Calculated properties

Calculations on SiHMe3 adsorbed on bare monoclinic HfO2(001) (coverage 0.95 per nm², reacted: split into SiC3H9 (on Hf and O) and H (on Hf), 1 Si-H bond opened) with RPBE-D3//r2SCAN+rVV10 (remark: not checked against measurements; the surface is metastable, as it has a lower form; other products may be lower) yield a ΔE_ads, reactive, from the gas phase (exothermic < 0) of -1.66 eV.

With r2SCAN+rVV10, we obtain for the reaction In-O + H2 → In-H + H-O of one molecule with one In-O bond in amorphous InGaZnO4 (at one 2.09 Å bond picked for a low transition state, with the attacked In bonded to 5 O, and the leaving O to 1 Zn and 2 In at angles of 93° and 132° to the bond) (remark: this method missed its lab check on reaction energies; a learned potential made the glass; other bonds change too; the search is unsure in glasses with a metal; reducing the cations instead may be far more favourable; includes a lasting rearrangement of the glass) a reaction free energy (25 °C, 1 bar of each gas) of 0.59 eV, a reaction free energy (400 °C, 1 bar of each gas) of 1.07 eV and a reaction free energy (900 °C, 1 bar of each gas) of 1.70 eV.

Calculations on an H atom (neighbours In at 1.87 Å (which has 4 O), In at 2.03 Å (5 O); nearest O at 2.34 and 2.46 Å) at interstitial H (charge -1; as H on metal; nearest metals In at 1.9 Å, In at 2.0 Å, Zn at 2.5 Å, Zn at 2.8 Å and In at 3.0 Å) in amorphous InZnO_x (In/Zn = 2/1) with LAK on r2SCAN geometries (remark: such values missed their lab check, which had only other elements; a learned potential made the glass; usually not the lowest form at this charge) yield a NQCC C_Q for ²H of 0.036 MHz and a η (EFG) of 0.75.

With ωB97M-V on a saddle from the learned potential OrbMol-v2, we obtain for the gas-phase ligand exchange GaF3 + SnCl4 → GaClF2 + SnCl3F (remark: not checked against measurements; DFT didn't confirm this saddle) an electronic energy of the transition structure in step 2 of the 2-step singlet mechanism referenced to the isolated reactants of -75.0 kJ/mol.

Calculations on an O atom (bonded to 4 In; 3.38 Å from the defect) at an O vacancy with one H 2.3 Å away (charge -1; as H on metal; the missing O was bonded to 3 In; the metals nearest to the vacant site are In at 1.3 Å, In at 2.0 Å, In at 2.5 Å, In at 3.7 Å and In at 3.8 Å) in amorphous In-Ga oxide (In:Ga = 3:1) with HSE06 on r2SCAN geometries (remark: such values missed their lab check; a learned potential made the glass; the structure isn't a minimum in HSE06; it may ionize in a larger cell; metals trap two of the electrons, and in HSE06 such forms are almost never as stable as charge +1) yield a C_Q (e²qQ/h) of ¹⁷O of 1.31 MHz.

With B3LYP-D4/C-PCM, we obtain for the aqueous reaction Si(OH)₃-OSi(NH₂)₃ + H2O (Si-O bond cleavage, silicon oxynitride cluster model) (in neat water with 3 additional explicit waters, associative route) (remark: this method missed its lab check) an increase in Gibbs energy at 25 °C across the pair of points setting the barrier in ωB97M-V of 71.5 kJ/mol.

With B3LYP-D4/C-PCM, we obtain for the second intermediate in the aqueous cleavage of the Si-O bond of SiF3-OGa(OH)2(H2O) (a cluster model of a silicate of Ga) by HF (3 further explicit waters, etchant at 1 mol/L, associative path; at this point: adduct) a Si-O bond distance (bond to the leaving group) of 1.693 Å.

With HSE06, we obtain for the Cu-Sn pair (Cuᵢ–Sn_{Si}) in alpha-quartz silica (P3₂21, #154) (charge +2, spin 1/2, about C1 symmetry, nucleus: Cu with 4 O at 1.87 to 2.22 Å, part of the defect and with the most spin) (remark: transition-metal guests' couplings missed their lab check; much of the isotropic part may be the PAW potential's error; the orbital term is left out, and may be large) an isotropic ⁶³Cu HFCC of 36.5 MHz.